Computed values

formula, symmetry, case, theory, remark, result
VC, "Fm3̄m, No. 225", "interstitial boron atom, B at the most stable site, with 4 C and 4 V neighbors, relative to α-rhombohedral boron", PBEsol on rescaled r2SCAN geometries, "not checked against measurements; run without spin, though r2SCAN would give the crystal moments", solution energy (without zero-point energy) 1.59 eV
interstitial Mo atom in low-density a-SiO₂, -, "in the 0 charge state, mean over the most stable site of each cell", r2SCAN, not checked against measurements; the glass is a bond-switching model, solution energy (against bulk Mo) 4.69 eV; solution energy (against a free Mo atom) -0.92 eV
Ti2AlC, P63/mmc, Ga on Al's site, optB86b-vdW on r2SCAN geometries, not checked against measurements, solution energy (against bulk Ga and bulk Al) -0.21 eV
ZrSi2, Cmcm, "V on Zr's site, rich limits set by the pure elements or spontaneous vacancies, ignoring other compounds", RPBE on r2SCAN geometries, not checked against measurements, "solution energy (Zr-rich, V from bulk V) 1.59 eV; solution energy (Si-rich, V from bulk V) -0.07 eV"